Computed values

1. delafossite CuInO2 (R-3m), +0.5% uniaxial strain along [0001]: PET-MAD-S 1.6+D3(BJ) (machine-learned potential) mean lattice thermal conductivity at 300 K 17.09 W/(m K), lattice thermal conductivity across the c axis at 300 K 14.18 W/(m K), lattice thermal conductivity along the c axis at 300 K 22.91 W/(m K), mean lattice thermal conductivity at 300 K with a single isotope of each element 17.39 W/(m K)
2. bismuth dioxide (C2/c, monoclinic): PET-OMat-S (machine-learned potential) mean lattice thermal conductivity at 300 K 3.010 W/(m K), mean lattice thermal conductivity at 300 K with a single isotope of each element 3.011 W/(m K)
3. SnSi$_3$ (P-4m2, tetragonal): PET-MAD-S 1.6 (machine-learned potential) mean lattice thermal conductivity at 300 K 59.34 W/(m K), lattice thermal conductivity across the c axis at 300 K 64.59 W/(m K), lattice thermal conductivity along the c axis at 300 K 48.85 W/(m K), mean lattice thermal conductivity at 300 K with a single isotope of each element 65.88 W/(m K)
4. InAl$_3$N$_4$ (P3m1, trigonal): PET-MAD-S 1.6 (machine-learned potential) mean lattice thermal conductivity at 300 K 96.65 W/(m K), lattice thermal conductivity across the c axis at 300 K 122.8 W/(m K), lattice thermal conductivity along the c axis at 300 K 44.30 W/(m K), mean lattice thermal conductivity at 300 K with a single isotope of each element 97.22 W/(m K)
5. Mg$_4$ZnO$_5$ (Immm, orthorhombic), ε$_{biax}$ = -3% in the (010) plane: PET-OMat-S (machine-learned potential) mean lattice thermal conductivity at 300 K 15.93 W/(m K), mean lattice thermal conductivity at 300 K with a single isotope of each element 16.55 W/(m K)
6. LN-type zinc metastannate: PET-OMAD-S (machine-learned potential) mean lattice thermal conductivity at 300 K 6.324 W/(m K), lattice thermal conductivity across the c axis at 300 K 6.120 W/(m K), lattice thermal conductivity along the c axis at 300 K 6.732 W/(m K), mean lattice thermal conductivity at 300 K with a single isotope of each element 6.396 W/(m K)
7. B$_4$P$_3$Sb (Amm2, orthorhombic), ε_[001] = -0.75%, uniaxial: PET-MAD-S 1.6 (machine-learned potential) mean lattice thermal conductivity at 300 K 171.6 W/(m K), mean lattice thermal conductivity at 300 K with a single isotope of each element 194.9 W/(m K)
8. PbGeSi$_3$ (R3m, rhombohedral): PBEsol (remark: doubtful; metallic, and in good metals electrons carry most of the heat; the lattice part leaves out scattering by electrons, so may be too high) mean lattice thermal conductivity at 300 K 9.760 W/(m K), lattice thermal conductivity across the c axis at 300 K 13.25 W/(m K), lattice thermal conductivity along the c axis at 300 K 2.782 W/(m K), mean lattice thermal conductivity at 300 K with a single isotope of each element 10.33 W/(m K)